According to RPBE on r2SCAN geometries, amorphous Ta4N with one added Al atom (inserted into the largest voids, then relaxed, average over sites) (remark: the same calculation in r2SCAN missed its lab check; a learned potential made the glass; single hops understate the barrier to diffusion) has a lowest barrier for a single hop of 1.98 eV and a saddle-point solution energy of the lowest-barrier hop vs. bulk Al of 1.65 eV.
According to r2SCAN, amorphous Ta4N5 with one added Mo atom (inserted into the largest voids, then relaxed, average over sites) (remark: this method missed its lab check; a learned potential made the glass; the glass settled further at some sites; single hops understate the barrier to diffusion) has a lowest barrier for a single hop of 1.55 eV and a saddle-point solution energy of the lowest-barrier hop vs. bulk Mo of 2.69 eV.
At the r2SCAN level, amorphous TiB2 with one added Rh atom (inserted into the largest voids, then relaxed, average over sites) (remark: this method missed its lab check; a learned potential made the glass; the glass settled further at some sites; single hops understate the barrier to diffusion) shows a lowest barrier for a single hop of 2.04 eV and a saddle-point solution energy of the lowest-barrier hop vs. bulk Rh of 0.95 eV.
According to PBEsol on r2SCAN geometries, amorphous W2C with one added Ir atom (inserted into the largest voids, then relaxed, average over sites) (remark: the same calculation in r2SCAN missed its lab check; a learned potential made the glass; the glass settled further at some sites; other atoms move most in some hops; single hops understate the barrier to diffusion) has a lowest barrier for a single hop of 1.95 eV and a saddle-point solution energy of the lowest-barrier hop vs. bulk Ir of 2.36 eV.
At the RPBE on r2SCAN geometries level, amorphous W2C with one added Mg atom (inserted into the largest voids, then relaxed, average over sites) (remark: the same calculation in r2SCAN missed its lab check; a learned potential made the glass; single hops understate the barrier to diffusion) shows a lowest barrier for a single hop of 2.78 eV and a saddle-point solution energy of the lowest-barrier hop vs. bulk Mg of 3.72 eV.
According to r2SCAN, an extra Rh atom in amorphous Ta4N5 (relaxed from the largest voids, mean over sites) (remark: this method missed its lab check; a learned potential made the glass; the glass settled further at some sites; single hops understate the barrier to diffusion) has a lowest barrier for a single hop of 1.29 eV and a saddle-point solution energy of the lowest-barrier hop vs. bulk Rh of 1.56 eV.
At the RPBE on r2SCAN geometries level, amorphous W2N with one added Bi atom (inserted into the largest voids, then relaxed, average over sites) (remark: the same calculation in r2SCAN missed its lab check; a learned potential made the glass; some hops end in hardly any well; some hops don't start from their lowest state; single hops understate the barrier to diffusion) shows a lowest barrier for a single hop of 2.99 eV and a saddle-point solution energy of the lowest-barrier hop vs. bulk Bi of 5.10 eV.
At the r2SCAN level, amorphous Ta40W35Si25 with one added Rh atom (inserted into the largest voids, then relaxed, average over sites) (remark: this method missed its lab check; a learned potential made the glass; other atoms move most in some hops; the glass settled further at some sites; single hops understate the barrier to diffusion) shows a lowest barrier for a single hop of 1.34 eV and a saddle-point solution energy of the lowest-barrier hop vs. bulk Rh of 0.83 eV.
At the PBEsol on r2SCAN geometries level, amorphous Ta36Si14N50 with one added Hf atom (inserted into the largest voids, then relaxed, average over sites) (remark: the same calculation in r2SCAN missed its lab check; a learned potential made the glass; the glass settled further at some sites; single hops understate the barrier to diffusion) shows a lowest barrier for a single hop of 2.73 eV and a saddle-point solution energy of the lowest-barrier hop vs. bulk Hf of 0.45 eV.
According to PBEsol on r2SCAN geometries, amorphous Ni50Ta50 with one added Cu atom (inserted into the largest voids, then relaxed, average over sites) (remark: the same calculation in r2SCAN missed its lab check; a learned potential made the glass; other atoms move most in some hops; single hops understate the barrier to diffusion) has a lowest barrier for a single hop of 1.58 eV.
According to r2SCAN, amorphous Ni50Zr50 with one added Rh atom (inserted into the largest voids, then relaxed, average over sites) (remark: this method missed its lab check; a learned potential made the glass; single hops understate the barrier to diffusion) has a lowest barrier for a single hop of 0.86 eV.
According to PBEsol on r2SCAN geometries, amorphous TaN with one added Bi atom (inserted into the largest voids, then relaxed, average over sites) (remark: the same calculation in r2SCAN missed its lab check; a learned potential made the glass; other atoms move most in some hops; single hops understate the barrier to diffusion) has a lowest barrier for a single hop of 3.02 eV and a saddle-point solution energy of the lowest-barrier hop vs. bulk Bi of 5.02 eV.
At the r2SCAN level, amorphous Ta4N5 with one added Ag atom (inserted into the largest voids, then relaxed, average over sites) (remark: this method missed its lab check; a learned potential made the glass; the glass settled further at some sites; some hops end in hardly any well; single hops understate the barrier to diffusion) shows a lowest barrier for a single hop of 2.26 eV and a saddle-point solution energy of the lowest-barrier hop vs. bulk Ag of 3.56 eV.
At the RPBE on r2SCAN geometries level, amorphous Ta75Si25 with one added Sn atom (inserted into the largest voids, then relaxed, average over sites) (remark: the same calculation in r2SCAN missed its lab check; a learned potential made the glass; single hops understate the barrier to diffusion) shows a lowest barrier for a single hop of 1.33 eV and a saddle-point solution energy of the lowest-barrier hop vs. bulk Sn of 3.43 eV.
According to PBEsol on r2SCAN geometries, amorphous Ru50Ta50 with one added Cu atom (inserted into the largest voids, then relaxed, average over sites) (remark: the same calculation in r2SCAN missed its lab check; a learned potential made the glass; single hops understate the barrier to diffusion) has a lowest barrier for a single hop of 1.15 eV.
At the PBEsol on r2SCAN geometries level, amorphous Ti35Al15N50 with one added W atom (inserted into the largest voids, then relaxed, average over sites) (remark: the same calculation in r2SCAN missed its lab check; a learned potential made the glass; other atoms move most in some hops; single hops understate the barrier to diffusion) shows a lowest barrier for a single hop of 2.31 eV and a saddle-point solution energy of the lowest-barrier hop vs. bulk W of 3.46 eV.